Compound	Symmetry	System	Method	Remark	Result
Ca1 O4 Y2	Cmcm	fluorine dopant on an oxygen site, direct coordinates 0 0.47 0.25, Wyckoff symbol 4c	r2SCAN with HSE06 band edges	further charges may be stable	trap level E_t − E_v (1+/0) 4.70 eV; trap depth E_c − E_t (1+/0) 0.02 eV
Fe2 Mo1 P12	Pbcn	oxygen dopant on a phosphorus site, 8d site (0.09, 0.44, 0.36), growth conditions most favorable to the defect	r2SCAN with HSE06 band edges	-	midgap formation energy 2.01 eV